Q: What does harmonic phonons (r2SCAN+U, with PBEsol+U's Born charges) give for InWO4 (space group Cmmm)?
A: The lowest ω_opt(Γ) (r2SCAN+U, < 0 if imaginary) is 92 cm-1, the highest Γ-point phonon frequency without LO-TO splitting (r2SCAN+U) is 824 cm-1, the lowest vibrational frequency among modes that double the unit cell (r2SCAN with Hubbard U, negative for an unstable mode) is 54 cm-1, the largest imaginary phonon frequency (r2SCAN+U, reported as negative, 0 if none) is 0 cm-1, the highest r2SCAN+U phonon frequency is 845 cm-1 and the r²SCAN+U mean phonon frequency ⟨ω⟩ is 367 cm-1.

Q: What does harmonic phonons (r2SCAN+U, with PBEsol+U's Born charges) give for pyrochlore Y2V2O7?
A: The lowest ω_opt(Γ) (r2SCAN+U, < 0 if imaginary) is 64 cm-1, the highest Γ-point phonon frequency without LO-TO splitting (r2SCAN+U) is 744 cm-1, the lowest vibrational frequency among modes that double the unit cell (r2SCAN with Hubbard U, negative for an unstable mode) is -189 cm-1, the largest imaginary phonon frequency (r2SCAN+U, reported as negative, 0 if none) is -189 cm-1 and the highest r2SCAN+U phonon frequency is 764 cm-1.